{"compound": "one Mo atom adsorbed on O-covered TiN(111) (1 ML O at the positions of the next N plane)", "method": "r2SCAN+rVV10", "remark": "an idealized termination", "distance to the nearest O atom (at its lowest site) [Å]": 1.98, "height above the clean surface's outermost atom (at its lowest site) [Å]": 0.93, "Bader charge (at its lowest site) [e]": 1.15, "magnitude of its Hirshfeld spin moment (at its lowest site) [μB]": 0.00}
{"compound": "single Cu adatom on bare wurtzite ZnO(10-10)", "method": "r2SCAN+rVV10", "distance to the nearest O atom (at its lowest site) [Å]": 1.87, "height above the clean surface's outermost atom (at its lowest site) [Å]": 1.38, "Bader charge (at its lowest site) [e]": 0.24, "magnitude of its Hirshfeld spin moment (at its lowest site) [μB]": 0.56}
{"compound": "a single Mg adatom on bare MgO(100)", "method": "r2SCAN+rVV10", "distance to the nearest O atom (at its lowest site) [Å]": 2.08, "height above the clean surface's outermost atom (at its lowest site) [Å]": 2.28, "Bader charge (at its lowest site) [e]": 0.21, "magnitude of its Hirshfeld spin moment (at its lowest site) [μB]": 0.00}
{"compound": "single Au_ad on clean Al₂O₃(0001) (α phase)", "method": "r2SCAN+rVV10", "distance to the nearest O atom (at its lowest site) [Å]": 2.29, "height above the clean surface's outermost atom (at its lowest site) [Å]": 2.10, "Bader charge (at its lowest site) [e]": -0.19, "magnitude of its Hirshfeld spin moment (at its lowest site) [μB]": 0.70}
{"compound": "single Cu adatom on bare rutile TiO2(110)", "method": "r2SCAN+rVV10", "remark": "may depend on the cell and k-mesh; depends on the slab's thickness", "distance to the nearest O atom (at the easiest hop's saddle) [Å]": 1.90, "height above the clean surface's outermost atom (at the easiest hop's saddle) [Å]": 0.56, "Bader charge (at the easiest hop's saddle) [e]": 0.76, "magnitude of its Hirshfeld spin moment (at the easiest hop's saddle) [μB]": 0.00}
{"compound": "a single Ru adatom on Cu(111) with a quarter monolayer of O", "method": "r2SCAN+rVV10", "remark": "the added element's arrangement is assumed", "distance to the nearest O atom (at the easiest hop's saddle) [Å]": 1.84, "height above the clean surface's outermost atom (at the easiest hop's saddle) [Å]": 0.81, "Bader charge (at the easiest hop's saddle) [e]": 0.50, "magnitude of its Hirshfeld spin moment (at the easiest hop's saddle) [μB]": 2.16}
{"compound": "single Zn adatom on bare α-quartz SiO2(0001), closed by siloxane bridges", "method": "r2SCAN+rVV10", "distance to the nearest O atom (at its lowest site) [Å]": 3.49, "height above the clean surface's outermost atom (at its lowest site) [Å]": 2.86, "Bader charge (at its lowest site) [e]": 0.03, "magnitude of its Hirshfeld spin moment (at its lowest site) [μB]": 0.00}
{"compound": "single Pt adatom on Pt(111) at an O coverage of 0.25 ML", "method": "r2SCAN+rVV10", "remark": "the program warned about an electronic state; the added element's arrangement is assumed", "distance to the nearest O atom (at the easiest hop's saddle) [Å]": 2.16, "height above the clean surface's outermost atom (at the easiest hop's saddle) [Å]": 0.75, "Bader charge (at the easiest hop's saddle) [e]": 0.21, "magnitude of its Hirshfeld spin moment (at the easiest hop's saddle) [μB]": 0.00}
{"compound": "a single Rh adatom on Rh(111) with a quarter monolayer of O", "method": "PBEsol", "remark": "the added element's arrangement is assumed", "distance to the nearest O atom (at its lowest site) [Å]": 1.97, "height above the clean surface's outermost atom (at its lowest site) [Å]": 0.66, "Bader charge (at its lowest site) [e]": 0.57, "magnitude of its Hirshfeld spin moment (at its lowest site) [μB]": 0.00}